Q: What does r2SCAN+rVV10 give for Ni-doped tetragonal (P42/nmc) HfO2 with Ni on 3.12% of cation sites and compensating vacancies on 1.56% of O sites (zero external stress, random alloy modelled by one Hf31NiO63 SQS) (remark: the tetragonal cell is distorted, and is tetragonal only on average; the atoms moved further after the cell was relaxed, which leaves some stress)?
A: The density is 10.400 g/cc.

Q: What does PBEsol give for silicon atoms randomly occupying ruthenium lattice sites in cubic ruthenium silicide (RuSi) in Pm-3m (24% of Ru sites, equivalent to 11.8 per 100 total lattice sites) (remark: the lattice partly rebuilt itself on relaxing; a cell changed shape, which a film might not allow; not fully relaxed)?
A: The density is 6.90 g/cc and the volume change relative to the perfect crystal with the same number of lattice sites (uncertainty at least 0.5 percentage points) is 8.8 %.

Q: What does PBEsol give for aluminum atoms randomly occupying rhodium lattice sites in cubic RhAl intermetallic in Pm-3m (6% of Rh sites, equivalent to 2.8 per 100 total lattice sites)?
A: The density is 7.86 g/cc and the volume change relative to the perfect crystal with the same number of lattice sites (uncertainty at least 0.5 percentage points) is 1.2 %.

Task: estimate the r2SCAN+rVV10 result for polar orthorhombic (Pca21) ZrO2 with Gd on 6.25% of the cation sites and compensating vacancies on 1.56% of the O sites ((001) film at -2% biaxial strain, one quasi-random Zr30Gd2O63 cell).
Answer: density 6.289 g/cc and effective polar phonon frequency 275 cm^-1